r2SCAN meta-GGA predicts that Mg6AgGa3 [P21/m] has an intraband plasma frequency of 4.79 eV, a Fermi velocity vF (rms) of 7.35 ×10⁵ m/s, a bulk resistivity × electron mean free path of 17.0 ×10⁻¹⁶ Ω m², a minimum plasma energy ħω_p of 4.25 eV, a highest plasma frequency ωp in any direction of 5.16 eV and a product of resistivity and electron mean free path along the most favourable axis of 14.6 ×10⁻¹⁶ Ω m².
r²SCAN+rVV10 gives C7H7NS5 [P21/c] a 2p-projected electron count per C site in the occupied bands of 2.7, an occupied C 2p band center relative to the valence band maximum of -5.71 eV, a 1s-projected electron count per H site in the occupied bands of 0.6, an occupied H 1s band center relative to the valence band maximum of -5.89 eV, a 2p-projected electron count per N site in the occupied bands of 3.5 and an occupied N 2p band center relative to the valence band maximum of -3.83 eV.